DFT results

With r2SCAN+rVV10, we obtain for the reaction Hf(NMe2)4 → HfC6H18N3* + C2H5N* + H* (in which further bonds part too; Hf(NMe2)4 = tetrakis(dimethylamido)hafnium) on clean tantalum (110) surface (slab cell with a surface area of 1.23 nm²) a lower bound on the saddle-point imaginary frequency of 59 cm⁻¹.